Computed values

Q: What does MACE-MPA-0 (machine-learned potential) give for Ga3AlP3As (space group Cm, #8) (uniaxial strain ε = -3% along [010])?
A: The atomic volume is 21.2 Å³ per atom.

Task: estimate the rev-vdW-DF2 result for GaB3N3As (space group Cm, #8).
Answer: atomic volume 12.1 Å³ per atom

Q: What does DFT-LDA give for CuPt-ordered InAlP2 (space group R3m)?
A: The atomic volume is 22.6 Å³ per atom.

Q: What does non-SCC DFTB (tight binding) give for C2Si (space group P3m1, #156)?
A: The atomic volume is 9.2 Å³ per atom.